{"formula": "HfIrBe", "sg": "Pnma", "xc": "DFT-r2SCAN", "net moment [μB per atom]": 0.00}
{"formula": "NaMnVO4", "sg": "P-1", "xc": "r2SCAN+U", "theoretical least direct gap [eV]": 2.46}